Relaxed structures from a DFT study of these cases:
- a regular Si-Si bond with added S near the interface of SiO2 on Si0.75Ge0.25(001) strained to Si
- a regular Si-Si bond near the interface of SiO2 on Si0.75Ge0.25(001) strained to Si

They can include metastable forms and reference structures, such as a clean host or a free molecule. Learned potentials proposed many of the starting structures, and made any amorphous part.

A periodic cell (Ge20H6O69SSi113, charge -2), relaxed in r2SCAN:
209
Lattice="10.8886 0 0 0 10.8886 0 0.5327 0.1803 30.2467" pbc="T T T"
O 2.859 8.223 0.126
O 8.371 2.731 0.236
Si 1.707 7.135 0.615
Si 3.978 9.335 0.646
Si 1.338 1.319 0.726
Si 4.453 4.136 0.657
Si 7.3 1.59 0.781
Si 7.51 7.405 0.793
Si 9.194 9.121 0.774
Si 9.474 3.792 0.872
Si 2.859 5.438 1.851
Si 2.875 0.06 1.974
Si 8.37 5.541 1.991
Si 0.143 8.228 1.987
Si 5.622 8.23 1.952
Si 5.734 2.796 2.067
Si 8.339 10.868 2.106
Si 0.086 2.621 2.191
Si 4.258 1.434 3.327
Si 1.553 4.087 3.317
Si 4.244 6.809 3.265
Si 7.053 4.173 3.416
Si 9.747 6.833 3.39
Si 1.527 9.576 3.354
Si 6.902 9.569 3.417
Si 9.648 1.303 3.538
Si 2.924 2.786 4.701
Ge 5.572 5.469 4.746
Si 2.919 8.195 4.652
Si 8.347 8.211 4.7
Ge 5.546 0.038 4.787
Si 8.352 2.783 4.786
Ge 0.179 5.42 4.761
Ge 0.171 10.842 4.843
Ge 1.584 6.855 6.132
Si 4.196 9.515 6.146
Ge 1.571 1.427 6.156
Ge 6.973 1.432 6.182
Si 4.229 4.098 6.158
Si 9.7 4.075 6.193
Ge 6.998 6.867 6.151
Si 9.66 9.49 6.185
Si 5.576 2.775 7.545
Si 8.34 5.437 7.524
Si 2.911 5.457 7.534
Si 0.145 8.163 7.526
Si 5.58 8.211 7.523
Si 2.885 10.882 7.525
Si 8.349 10.898 7.525
Si 0.163 2.749 7.558
Si 4.216 1.4 8.864
Si 9.67 1.4 8.905
Si 1.555 4.093 8.89
Si 6.986 4.091 8.894
Si 9.68 6.808 8.881
Si 4.236 6.851 8.899
Si 1.518 9.522 8.873
Si 6.989 9.539 8.864
Si 8.326 8.163 10.217
Ge 5.6 10.92 10.211
Si 2.91 2.76 10.257
Si 8.333 2.764 10.284
Ge 5.591 5.439 10.28
Ge 11.03 5.415 10.273
Si 2.884 8.214 10.256
Ge 11.017 10.866 10.272
Si 9.622 9.482 11.636
Si 4.263 9.57 11.61
Ge 1.557 1.393 11.659
Ge 6.924 1.429 11.698
Si 4.234 4.077 11.699
Si 9.677 4.074 11.715
Ge 1.543 6.82 11.681
Ge 7.003 6.826 11.702
Si 11.032 2.708 13.049
Si 5.554 8.213 12.99
Si 10.974 8.166 13.011
Si 8.221 10.789 12.967
Si 3.011 10.95 13.004
Si 2.917 5.429 13.067
Si 8.365 5.444 13.117
Si 5.558 2.795 13.152
Si 9.56 1.268 14.242
Si 1.622 9.497 14.15
Si 1.548 4.064 14.396
Si 4.259 6.882 14.39
Si 6.871 9.508 14.418
Si 6.997 4.114 14.513
Si 9.656 6.872 14.499
Si 4.209 1.455 14.557
Si 0.288 10.907 15.35
Si 8.363 2.604 15.739
Si 2.783 8.168 15.709
Ge 11.063 5.436 15.78
Si 8.213 8.207 15.834
Si 2.995 2.99 15.943
Ge 5.734 5.686 15.851
Ge 5.579 10.894 15.884
O 1.066 1.278 16.066
Si 10.014 3.691 16.978
Si 4.127 4.628 17.104
Si 1.71 6.609 17.149
Si 3.99 9.577 17.101
S 0.3 9.665 17.07
Si 7.265 1.106 17.187
Si 0.785 2.153 17.421
O 2.314 2.709 17.497
Ge 6.925 7.066 17.519
Si 9.164 9.492 17.479
O 2.958 5.66 17.67
H 3.115 10.534 17.839
O 8.321 10.864 17.793
H 9.52 4.036 18.315
O 4.914 3.994 18.396
O 6.662 1.956 18.453
O 0.896 7.149 18.481
Si 5.343 8.485 18.629
O 11.211 1.316 18.737
O 9.373 8.59 18.854
Si 6.189 3.346 19.129
O 7.447 4.363 19.24
Si 7.945 5.9 19.436
O 9.575 6.087 19.423
Si 10.453 7.451 19.351
O 5.919 9.781 19.498
O 4.739 7.47 19.792
Si 10.886 1.183 20.305
O 5.721 3.042 20.632
O 9.291 1.097 20.666
O 10.99 7.992 20.788
O 0.643 10.668 20.843
O 0.596 2.499 21.006
O 7.611 6.314 20.99
Si 5.613 10.339 20.988
O 4.601 0.706 21.076
O 3.17 2.861 21.354
Si 4.519 7.61 21.392
Si 4.644 2.26 21.527
Si 10.906 9.381 21.615
O 7.011 10.838 21.608
O 1.528 4.901 21.66
O 2.983 7.211 21.709
Si 8.571 0.223 21.838
O 4.901 9.133 21.817
Si 1.697 3.282 21.875
O 9.343 9.692 21.925
O 5.437 6.621 22.277
Si 6.945 6.076 22.443
Si 2.27 6.03 22.554
O 6.95 4.506 22.872
O 5.186 2.46 23.045
O 0.806 9.185 23.011
O 8.721 1.002 23.242
O 1.42 2.832 23.4
O 3.413 5.214 23.36
O 7.654 6.927 23.629
O 1.286 6.679 23.653
Si 6.176 3.461 23.851
H 1.88 3.268 24.125
Si 0.639 8.067 24.169
O 9.974 7.786 24.419
Si 8.115 1.215 24.721
O 7.196 2.549 24.707
O 5.312 4.347 24.893
Si 3.904 5.127 24.888
Si 8.573 7.214 24.932
O 7.243 10.787 25.14
O 4.069 6.597 25.523
O 1.32 8.582 25.522
O 2.737 4.24 25.581
O 9.364 1.469 25.714
O 8.783 5.819 25.737
O 7.956 8.348 25.92
O 5.452 8.857 25.953
H 2.811 10.566 25.999
Si 6.907 9.565 26.166
O 0.784 2.71 26.429
Si 4.556 7.677 26.638
Si 2.132 9.432 26.638
Si 10.172 2.251 26.877
Si 2.059 3.586 26.897
O 9.364 3.622 27.211
Si 9.008 5.209 27.227
O 3.248 8.406 27.255
O 3.163 2.635 27.584
O 5.329 4.173 27.646
O 5.412 6.847 27.74
O 1.106 9.996 27.748
O 6.962 10.21 27.652
O 1.671 4.802 27.869
O 10.23 6.042 27.913
O 5.417 1.469 27.967
O 7.63 5.407 28.036
O 10.34 1.192 28.089
Si 4.617 2.842 28.265
Si 6.049 5.471 28.333
Si 6.197 0.26 28.739
Si 0.611 5.568 28.823
Si 11.058 10.799 28.805
O 9.974 9.773 29.429
O 1.41 6.783 29.519
O 5.143 10.22 29.536
H 7.755 7.34 29.604
O 7.266 0.973 29.704
O 4.479 3.144 29.844
O 10.93 4.498 29.87
O 5.799 5.393 29.93
H 2.393 2.479 30.015
O 1.041 0.411 30.054

A periodic cell (Ge20H6O69SSi113, charge -1, net moment 1 μB), relaxed in r2SCAN:
209
Lattice="10.8886 0 0 0 10.8886 0 0.5327 0.1803 30.2467" pbc="T T T"
O 2.851 8.213 0.139
O 8.363 2.723 0.244
Si 4.444 4.13 0.644
Si 1.696 7.122 0.606
Si 3.972 9.33 0.636
Si 1.322 1.305 0.715
Si 7.289 1.579 0.771
Si 7.497 7.394 0.778
Si 9.184 9.114 0.764
Si 9.469 3.789 0.861
Si 2.852 5.431 1.847
Si 5.617 8.221 1.947
Si 2.866 0.056 1.967
Si 8.36 5.537 1.984
Si 0.136 8.22 1.98
Si 5.724 2.787 2.059
Si 8.331 10.862 2.101
Si 0.081 2.618 2.186
Si 4.251 1.424 3.323
Si 1.543 4.084 3.317
Si 4.24 6.796 3.261
Si 1.518 9.572 3.346
Si 7.042 4.165 3.408
Si 9.74 6.824 3.385
Si 6.893 9.564 3.413
Si 9.646 1.294 3.53
Si 2.917 2.78 4.703
Ge 5.569 5.463 4.743
Si 2.913 8.19 4.65
Si 8.34 8.205 4.705
Ge 5.544 0.036 4.785
Si 8.349 2.775 4.782
Ge 0.177 5.421 4.761
Ge 0.169 10.837 4.839
Ge 1.578 6.852 6.128
Ge 6.989 6.858 6.147
Si 4.193 9.514 6.141
Ge 1.563 1.42 6.153
Ge 6.969 1.427 6.177
Si 4.227 4.094 6.155
Si 9.698 4.074 6.185
Si 9.659 9.489 6.183
Si 5.579 2.774 7.544
Si 8.339 5.438 7.522
Si 2.91 5.461 7.533
Si 0.148 8.163 7.528
Si 5.581 8.21 7.522
Si 2.883 10.885 7.525
Si 8.349 10.901 7.526
Si 0.164 2.748 7.557
Si 4.218 1.398 8.864
Si 9.673 1.397 8.909
Si 1.554 4.095 8.889
Si 6.984 4.093 8.897
Si 4.239 6.849 8.902
Si 9.684 6.803 8.882
Si 1.517 9.526 8.877
Si 6.988 9.54 8.863
Si 8.33 8.165 10.22
Ge 5.605 10.923 10.212
Si 2.915 2.764 10.258
Si 8.335 2.766 10.292
Ge 5.598 5.446 10.285
Ge 11.037 5.418 10.277
Si 2.886 8.216 10.262
Ge 11.026 10.874 10.278
Si 9.629 9.489 11.634
Si 4.27 9.574 11.611
Ge 1.563 1.397 11.661
Ge 6.922 1.429 11.698
Si 4.239 4.084 11.7
Si 9.683 4.08 11.717
Ge 1.542 6.823 11.682
Ge 7.007 6.829 11.704
Si 5.566 8.219 12.996
Si 10.983 8.173 13.017
Si 8.227 10.8 12.971
Si 3.021 10.961 13.008
Si 11.044 2.714 13.055
Si 2.924 5.442 13.072
Si 8.372 5.455 13.124
Si 5.569 2.802 13.156
Si 9.571 1.274 14.247
Si 1.632 9.507 14.154
Si 1.555 4.074 14.403
Si 4.271 6.887 14.397
Si 6.88 9.516 14.425
Si 7.004 4.124 14.52
Si 9.666 6.878 14.51
Si 4.22 1.459 14.566
Si 0.304 10.921 15.356
Si 8.374 2.614 15.745
Si 2.793 8.177 15.713
Ge 11.075 5.445 15.79
Si 8.218 8.211 15.845
Ge 5.744 5.693 15.859
Ge 5.591 10.902 15.892
Si 3.002 2.996 15.955
O 1.076 1.294 16.067
Si 10.024 3.7 16.985
Si 4.136 4.634 17.113
Si 4 9.587 17.105
S 0.308 9.665 17.058
Si 7.276 1.116 17.194
Si 1.72 6.62 17.157
Si 0.791 2.158 17.433
O 2.321 2.717 17.504
Ge 6.933 7.071 17.529
Si 9.173 9.501 17.485
O 2.969 5.67 17.671
H 3.121 10.548 17.83
O 8.335 10.876 17.791
H 9.524 4.052 18.316
O 4.925 4.002 18.399
O 6.668 1.965 18.452
O 0.903 7.163 18.48
Si 5.348 8.492 18.637
O 11.212 1.31 18.735
O 9.384 8.599 18.855
Si 6.198 3.352 19.138
O 7.458 4.368 19.237
Si 7.957 5.902 19.446
O 9.584 6.095 19.42
Si 10.463 7.46 19.359
O 5.925 9.789 19.496
O 4.741 7.474 19.789
Si 10.89 1.186 20.309
O 5.728 3.046 20.637
O 9.295 1.1 20.666
O 10.999 7.999 20.792
O 0.649 10.674 20.848
O 0.601 2.51 20.99
O 7.619 6.315 20.994
Si 5.616 10.345 20.99
O 4.604 0.711 21.072
O 3.174 2.868 21.345
Si 4.519 7.613 21.392
Si 4.645 2.265 21.528
Si 10.912 9.388 21.624
O 7.015 10.842 21.607
O 1.53 4.908 21.653
O 2.984 7.216 21.707
Si 8.575 0.226 21.84
O 4.904 9.135 21.813
Si 1.7 3.289 21.867
O 9.347 9.695 21.925
O 5.439 6.62 22.269
Si 6.945 6.075 22.446
Si 2.272 6.034 22.552
O 6.949 4.506 22.873
O 5.183 2.462 23.046
O 0.807 9.189 23.021
O 8.722 1.005 23.244
O 1.419 2.832 23.388
O 3.414 5.215 23.356
O 7.65 6.928 23.63
O 1.29 6.681 23.653
Si 6.175 3.462 23.853
H 1.883 3.262 24.115
Si 0.638 8.065 24.173
O 9.974 7.779 24.421
Si 8.109 1.212 24.72
O 7.193 2.548 24.71
O 5.311 4.349 24.895
Si 3.901 5.124 24.884
Si 8.571 7.211 24.932
O 7.236 10.783 25.135
O 4.058 6.593 25.527
O 1.314 8.576 25.531
O 2.735 4.231 25.574
O 9.354 1.458 25.722
O 8.775 5.814 25.738
O 7.955 8.345 25.921
O 5.448 8.85 25.948
H 2.801 10.568 26.007
Si 6.903 9.559 26.157
O 0.776 2.703 26.425
Si 4.55 7.674 26.636
Si 2.129 9.429 26.641
Si 10.165 2.244 26.875
Si 2.052 3.579 26.886
O 9.36 3.616 27.217
Si 8.998 5.201 27.224
O 3.247 8.407 27.261
O 3.151 2.628 27.582
O 5.32 4.168 27.648
O 6.956 10.203 27.646
O 5.405 6.845 27.742
O 1.105 9.986 27.761
O 1.665 4.795 27.861
O 10.217 6.036 27.918
O 5.408 1.464 27.968
O 7.623 5.399 28.04
O 10.337 1.189 28.095
Si 4.605 2.836 28.258
Si 6.041 5.467 28.326
Si 6.19 0.252 28.727
Si 0.604 5.559 28.811
Si 11.045 10.789 28.802
O 9.956 9.761 29.424
O 1.401 6.773 29.516
O 5.138 10.212 29.533
H 7.747 7.335 29.589
O 7.258 0.959 29.702
O 4.464 3.136 29.842
O 10.932 4.49 29.868
O 5.791 5.389 29.928
H 2.378 2.453 29.994
O 1.009 0.389 30.075

A periodic cell (Ge20H6O69SSi113), relaxed in r2SCAN:
209
Lattice="10.8886 0 0 0 10.8886 0 0.5327 0.1803 30.2467" pbc="T T T"
O 2.837 8.21 0.141
O 8.348 2.721 0.241
Si 4.43 4.129 0.621
Si 1.679 7.116 0.586
Si 3.96 9.332 0.615
Si 1.3 1.298 0.692
Si 9.168 9.112 0.743
Si 7.272 1.573 0.75
Si 9.458 3.791 0.838
Si 7.478 7.388 0.753
Si 2.839 5.429 1.831
Si 2.851 0.058 1.948
Si 5.605 8.219 1.931
Si 5.708 2.784 2.039
Si 8.344 5.538 1.965
Si 0.124 8.218 1.961
Si 8.318 10.863 2.085
Si 0.071 2.621 2.17
Si 4.23 6.79 3.245
Si 4.239 1.42 3.309
Si 1.527 4.087 3.305
Si 1.503 9.574 3.327
Si 7.024 4.163 3.389
Si 9.727 6.822 3.368
Si 6.878 9.566 3.397
Si 9.639 1.29 3.51
Si 2.901 8.192 4.639
Si 2.905 2.78 4.696
Ge 0.17 5.429 4.75
Ge 5.562 5.464 4.73
Si 8.326 8.206 4.701
Ge 5.536 0.042 4.774
Si 8.341 2.773 4.77
Ge 0.162 10.84 4.825
Ge 1.549 1.419 6.139
Si 4.22 4.098 6.142
Ge 1.566 6.857 6.115
Ge 6.974 6.856 6.133
Si 4.185 9.52 6.127
Ge 6.959 1.427 6.163
Si 9.691 4.08 6.169
Si 9.652 9.496 6.171
Si 0.16 2.755 7.548
Si 5.577 2.779 7.536
Si 8.332 5.448 7.514
Si 2.903 5.473 7.524
Si 0.146 8.171 7.522
Si 5.578 8.215 7.514
Si 2.875 10.895 7.517
Si 8.344 10.912 7.52
Si 4.216 1.403 8.857
Si 9.671 1.403 8.907
Si 1.547 4.105 8.882
Si 6.975 4.103 8.893
Si 9.684 6.806 8.876
Si 4.236 6.853 8.898
Si 1.509 9.537 8.874
Si 6.982 9.55 8.856
Si 8.329 8.175 10.216
Ge 5.605 10.935 10.207
Si 2.914 2.775 10.254
Si 8.331 2.776 10.292
Ge 11.038 5.431 10.275
Ge 5.599 5.46 10.284
Si 2.883 8.226 10.262
Ge 11.028 10.89 10.279
Si 9.629 9.504 11.628
Si 4.272 9.586 11.605
Ge 1.564 1.41 11.658
Ge 6.916 1.437 11.693
Si 4.239 4.099 11.694
Si 9.683 4.094 11.712
Ge 1.537 6.834 11.68
Ge 7.005 6.84 11.699
Si 3.026 0.089 13.006
Si 5.571 8.233 12.996
Si 10.986 8.188 13.018
Si 8.226 10.817 12.97
Si 11.048 2.727 13.054
Si 2.924 5.461 13.071
Si 8.373 5.473 13.124
Si 5.573 2.816 13.155
Si 9.574 1.287 14.245
Si 1.637 9.523 14.152
Si 1.556 4.09 14.403
Si 4.276 6.9 14.398
Si 6.881 9.531 14.426
Si 7.005 4.139 14.52
Si 9.668 6.891 14.514
Si 4.225 1.472 14.568
Si 0.311 10.94 15.353
Si 8.378 2.63 15.744
Si 2.799 8.192 15.711
Ge 11.079 5.46 15.79
Si 8.217 8.224 15.848
Ge 5.747 5.707 15.86
Ge 5.595 10.916 15.893
Si 3.002 3.008 15.956
O 1.075 1.317 16.059
Si 10.028 3.715 16.985
S 0.309 9.67 17.039
Si 4.138 4.646 17.113
Si 4.002 9.604 17.103
Si 7.28 1.132 17.193
Si 1.724 6.637 17.156
Si 0.791 2.169 17.435
O 2.321 2.73 17.501
Ge 6.934 7.083 17.53
Si 9.176 9.516 17.485
O 2.972 5.686 17.663
H 3.119 10.572 17.813
O 8.342 10.893 17.782
H 9.521 4.073 18.31
O 6.667 1.978 18.446
O 4.928 4.013 18.392
O 0.903 7.182 18.472
Si 5.347 8.506 18.637
O 11.206 1.309 18.723
O 9.388 8.613 18.849
Si 6.199 3.364 19.139
O 7.46 4.378 19.223
Si 7.96 5.909 19.445
O 9.586 6.109 19.411
Si 10.465 7.473 19.359
O 5.925 9.804 19.488
O 4.739 7.485 19.78
Si 10.886 1.196 20.303
O 5.728 3.057 20.633
O 9.291 1.111 20.657
O 11.002 8.012 20.788
O 0.647 10.686 20.843
O 0.599 2.527 20.965
O 7.615 6.322 20.986
Si 5.612 10.36 20.985
O 4.598 0.724 21.059
O 3.17 2.885 21.329
Si 4.515 7.625 21.386
Si 4.638 2.277 21.521
O 1.524 4.922 21.639
Si 10.909 9.401 21.622
O 7.01 10.858 21.599
O 2.98 7.227 21.696
Si 8.571 0.236 21.832
Si 1.695 3.303 21.85
O 4.901 9.147 21.803
O 9.341 9.704 21.912
O 5.436 6.632 22.261
Si 6.94 6.082 22.44
Si 2.267 6.045 22.541
O 6.942 4.513 22.867
O 5.172 2.472 23.04
O 0.798 9.201 23.02
O 8.721 1.011 23.238
O 3.409 5.223 23.343
O 1.409 2.839 23.368
O 1.288 6.692 23.644
O 7.65 6.936 23.619
Si 6.167 3.469 23.846
H 1.877 3.261 24.096
Si 0.634 8.073 24.168
O 9.973 7.781 24.424
Si 8.097 1.214 24.709
O 7.183 2.551 24.702
O 5.304 4.357 24.889
Si 3.891 5.127 24.871
Si 8.566 7.214 24.923
O 7.223 10.784 25.12
O 4.039 6.592 25.525
O 1.312 8.584 25.526
O 2.726 4.228 25.558
O 9.336 1.454 25.722
O 8.761 5.813 25.728
O 7.945 8.345 25.914
O 5.437 8.849 25.933
H 2.79 10.583 26.013
Si 6.892 9.557 26.137
O 0.761 2.7 26.412
Si 4.538 7.677 26.624
Si 2.123 9.435 26.636
Si 10.151 2.244 26.865
Si 2.039 3.577 26.864
O 9.35 3.616 27.216
Si 8.983 5.2 27.211
O 3.242 8.416 27.26
O 3.134 2.627 27.572
O 5.304 4.169 27.64
O 6.943 10.2 27.631
O 5.394 6.849 27.736
O 1.652 4.794 27.843
O 1.097 9.982 27.765
O 10.198 6.038 27.914
O 5.394 1.466 27.959
O 7.611 5.398 28.035
O 10.328 1.193 28.093
Si 4.588 2.836 28.241
Si 6.028 5.47 28.309
Si 6.177 0.25 28.704
Si 0.592 5.556 28.788
Si 11.027 10.785 28.789
O 9.932 9.756 29.409
O 1.386 6.77 29.503
O 5.126 10.211 29.519
H 7.735 7.332 29.564
O 7.245 0.951 29.689
O 4.443 3.134 29.83
O 10.928 4.489 29.857
O 5.777 5.391 29.917
H 2.355 2.434 29.96
O 0.972 0.373 30.085

A periodic cell (Ge20H6O69SSi113, charge -2), relaxed in r2SCAN:
209
Lattice="10.8886 0 0 0 10.8886 0 0.5327 0.1803 30.2467" pbc="T T T"
O 2.806 8.199 0.115
O 8.337 2.704 0.218
Si 1.655 7.111 0.6
Si 3.92 9.314 0.634
Si 1.278 1.302 0.74
Si 4.39 4.107 0.676
Si 9.127 9.092 0.725
Si 7.256 1.581 0.78
Si 9.443 3.769 0.841
Si 7.448 7.375 0.751
Si 2.793 5.412 1.839
Si 8.314 5.509 1.941
Si 0.071 8.197 1.948
Si 5.564 8.197 1.918
Si 2.816 0.027 1.96
Si 5.679 2.762 2.062
Si 8.283 10.83 2.073
Si 0.039 2.616 2.187
Si 4.185 6.777 3.231
Si 4.202 1.391 3.307
Si 1.497 4.066 3.312
Si 9.682 6.791 3.348
Si 1.458 9.534 3.317
Si 7.005 4.141 3.38
Si 6.841 9.53 3.381
Si 9.594 1.264 3.497
Si 2.847 8.149 4.609
Si 2.861 2.739 4.671
Si 8.289 2.733 4.741
Ge 0.103 5.382 4.734
Ge 5.505 5.423 4.693
Si 8.271 8.155 4.654
Ge 0.101 10.793 4.8
Ge 5.48 10.873 4.756
Ge 1.505 1.368 6.108
Ge 6.912 1.38 6.137
Si 9.63 4.016 6.15
Si 4.172 4.051 6.109
Ge 1.512 6.813 6.092
Ge 6.918 6.806 6.102
Si 9.583 9.433 6.124
Si 4.122 9.458 6.102
Si 5.507 2.722 7.489
Si 10.973 2.672 7.503
Si 2.839 5.399 7.475
Si 8.25 5.365 7.467
Si 5.492 8.137 7.471
Si 10.948 8.114 7.469
Si 2.807 10.817 7.476
Si 8.269 10.818 7.469
Si 4.148 1.338 8.79
Si 9.601 1.297 8.843
Si 1.484 4.021 8.808
Si 9.582 6.75 8.798
Si 1.427 9.465 8.822
Si 6.9 9.457 8.802
Si 6.914 4.013 8.856
Si 4.146 6.785 8.856
Ge 10.929 5.339 10.141
Ge 5.504 10.835 10.131
Si 8.251 2.627 10.211
Si 2.834 2.684 10.173
Ge 5.512 5.374 10.226
Si 2.764 8.14 10.2
Si 8.24 8.092 10.157
Ge 10.94 10.79 10.252
Si 4.125 9.528 11.526
Ge 1.499 1.339 11.609
Ge 6.864 1.26 11.635
Si 4.155 3.981 11.612
Si 9.625 3.959 11.562
Ge 1.382 6.73 11.583
Ge 6.92 6.765 11.645
Si 9.539 9.381 11.599
Si 2.774 5.339 12.911
Si 8.293 5.261 12.937
Si 5.44 8.201 12.873
Si 5.478 2.636 13.016
Si 10.991 2.688 12.97
Si 10.816 8.006 12.99
Si 8.168 10.662 12.981
Si 2.897 10.879 12.987
Si 9.54 1.259 14.145
Si 4.094 6.806 14.143
Si 1.462 9.409 14.09
Si 6.912 3.953 14.308
Si 1.491 4.037 14.369
Si 9.466 6.612 14.441
Si 6.773 9.355 14.421
Si 4.173 1.378 14.514
Si 10.949 10.747 15.301
Ge 5.762 5.72 15.431
Si 8.342 2.58 15.638
Si 7.493 7.385 15.59
Si 2.744 8.131 15.558
Ge 11.018 5.382 15.82
Si 3.049 3.023 15.875
Ge 5.581 10.873 15.901
S 9.924 9.098 16.166
O 0.888 0.67 16.433
Si 10.036 3.54 16.952
Si 4.247 4.778 16.989
Si 3.918 9.53 16.991
Si 1.727 6.67 17.078
Si 7.263 1.219 17.203
O 2.298 2.553 17.311
Si 0.792 1.933 17.436
O 3.011 5.73 17.541
H 2.965 10.418 17.715
Si 8.87 9.533 17.943
O 8.319 0.181 17.969
Ge 7.317 7.783 17.957
H 9.535 3.888 18.301
O 5.039 4.267 18.328
O 6.757 2.255 18.375
O 1.113 7.378 18.442
Si 5.256 8.655 18.656
O 0.481 1.266 18.88
Si 6.314 3.639 19.085
O 9.996 9.157 19.081
O 7.536 4.721 19.201
O 9.762 6.456 19.403
Si 10.771 7.744 19.424
O 5.622 10.059 19.457
Si 8.141 6.207 19.552
O 4.699 7.619 19.815
Si 11.03 1.25 20.443
O 5.838 3.267 20.582
O 9.431 1.137 20.753
O 0.43 8.109 20.916
O 0.687 2.642 21.032
Si 5.631 10.479 21.011
O 0.833 10.817 21.113
O 4.751 0.913 21.228
O 7.913 6.432 21.157
O 3.287 3.058 21.265
Si 4.586 7.731 21.426
O 7.155 10.759 21.445
Si 4.769 2.5 21.512
O 1.615 5.027 21.714
O 3.077 7.335 21.838
Si 11.093 9.474 21.779
Si 8.663 0.217 21.852
Si 1.823 3.408 21.871
O 4.976 9.252 21.859
O 9.5 9.726 22.007
O 5.567 6.702 22.188
Si 7.068 6.213 22.514
Si 2.364 6.127 22.636
O 5.257 2.726 23.036
O 7.098 4.655 22.977
O 0.896 9.247 23.221
O 8.647 1.014 23.251
O 1.627 2.878 23.38
O 3.524 5.296 23.405
O 7.632 7.11 23.735
O 1.378 6.718 23.761
Si 6.273 3.619 23.917
H 2.09 3.297 24.114
Si 0.694 8.072 24.313
O 10.028 7.752 24.495
Si 8.089 1.243 24.741
O 7.225 2.615 24.747
O 5.413 4.49 24.976
Si 3.956 5.177 24.95
Si 8.595 7.287 25.023
O 7.193 10.836 25.169
O 2.804 4.218 25.577
O 4.017 6.636 25.622
O 9.362 1.449 25.712
O 1.319 8.526 25.711
O 8.707 5.858 25.786
O 8.047 8.454 26.007
O 5.502 8.828 25.961
H 2.788 10.57 26.012
Si 6.917 9.602 26.199
O 0.771 2.717 26.369
Si 4.583 7.704 26.705
Si 2.163 9.456 26.736
Si 10.174 2.251 26.858
Si 2.038 3.59 26.862
O 9.361 3.621 27.181
Si 8.963 5.195 27.248
O 3.327 8.489 27.353
O 3.095 2.628 27.601
O 5.246 4.182 27.675
O 6.927 10.239 27.68
O 1.613 4.821 27.797
O 5.44 6.853 27.787
O 10.168 6.042 27.94
O 1.167 10.046 27.853
O 5.351 1.473 27.967
O 10.353 1.208 28.082
O 7.591 5.319 28.077
Si 4.547 2.838 28.282
Si 6.015 5.447 28.371
Si 6.131 0.274 28.751
Si 0.573 5.55 28.803
Si 11.014 10.807 28.837
O 9.91 9.755 29.379
O 1.38 6.759 29.493
O 5.08 10.22 29.533
H 7.684 7.315 29.563
O 7.199 0.989 29.705
O 10.921 4.454 29.84
O 4.404 3.123 29.861
H 2.321 2.398 29.962
O 5.755 5.363 29.964
O 0.883 0.399 30.164
